DFT results

Compound	System	Functional	Remark	Result
a-SiO2 with an OH site density of 4.1 sites/nm²	reaction O-[C5H13O2Si]* + Hf(NMe2)4 → O-Hf(NMe2)3* + [C5H13O2Si]NMe2 (Hf(NMe2)4 = tetrakis(dimethylamido)hafnium) at a full inhibitor layer of trimethoxy(propyl)silane (bound by Si(nPr)(OMe)3 + H* → SiC5H13O2* + CH4O; 2.8 per nm²), surface cell area 1.45 nm², p = 10 Pa	transition-state theory on ωB97M-V//r2SCAN+rVV10	not checked against measurements; one patch of a glass that a learned potential made; the slab has a lower form; with estimated vibrations	common logarithm of the net per-site reaction rate in s⁻¹ at 150 °C, competition from other reactions ignored -25.1; common logarithm of the net per-site reaction rate in s⁻¹ at 250 °C, competition from other reactions ignored -21.4; common logarithm of the net per-site reaction rate in s⁻¹ at 350 °C, competition from other reactions ignored -18.8
a-HfO2 with an OH site density of 6.7 sites/nm²	reaction O-H* + SiH4 → O-SiH3* + H2, surface cell area 1.19 nm², p = 10 Pa	transition-state theory on rev-vdW-DF2//r2SCAN+rVV10	this method missed its lab check on sticking probabilities; one patch of a glass that a learned potential made	common logarithm of the net per-site reaction rate in s⁻¹ at 150 °C, competition from other reactions ignored -4.7; common logarithm of the net per-site reaction rate in s⁻¹ at 250 °C, competition from other reactions ignored -3.5; common logarithm of the net per-site reaction rate in s⁻¹ at 350 °C, competition from other reactions ignored -2.7; common logarithm of the net per-site reaction rate in s⁻¹ at 450 °C, competition from other reactions ignored -2.2
NH2/NH-terminated amorphous Si3N4 (4.3 NH2/nm², 4.3 NH/nm²)	reaction N-H* + Hf(OtBu)4 → N-Hf(OtBu)3* + tBuOH (Hf(OtBu)4 = tetrakis(tert-butoxo)hafnium) at a full inhibitor layer of acetic acid (bound by AcOH + NH2* → C2H3O2* + NH3; 4.3 per nm²), surface cell area 1.16 nm², p = 10 Pa	transition-state theory on ωB97M-V//r2SCAN+rVV10	not checked against measurements; crowded by its periodic images; from a constrained structure, not a true saddle; its edge-sharing tetrahedra may be unusually reactive; one patch of a glass that a learned potential made; the slab has a lower form; with estimated vibrations	common logarithm of the net per-site reaction rate in s⁻¹ at 150 °C, competition from other reactions ignored -21.2; common logarithm of the net per-site reaction rate in s⁻¹ at 250 °C, competition from other reactions ignored -18.5; common logarithm of the net per-site reaction rate in s⁻¹ at 350 °C, competition from other reactions ignored -16.7
bare Ru(0001) surface	reaction CoCp(CO)2 → Co(C5H5)(CO)* + CO* (CoCp(CO)2 = dicarbonyl(cyclopentadienyl)cobalt) at a full inhibitor layer of aniline (bound by aniline → C6H6N* + ½ H2; 1.9 per nm²), less one molecule per cell,, surface cell area 1.57 nm², p = 10 Pa	transition-state theory on r2SCAN+rVV10	not checked against measurements; the product can fall back, so it assumes a further step that takes 1 s; with estimated vibrations	common logarithm of the net per-site reaction rate in s⁻¹ at 150 °C, competition from other reactions ignored 3.6; common logarithm of the net per-site reaction rate in s⁻¹ at 250 °C, competition from other reactions ignored 3.0; common logarithm of the net per-site reaction rate in s⁻¹ at 350 °C, competition from other reactions ignored 2.5